DFT results

interstitial H in a-InGaZnO4 at a reduced density of 5.53 g/cm³ by HSE06 (remark: a learned potential made the glass; not checked against measurements; the RPA puts such levels lower in energy) => standard deviation over sites of the transition level (+1/-1, counting only the hydride at -1) 0.18 eV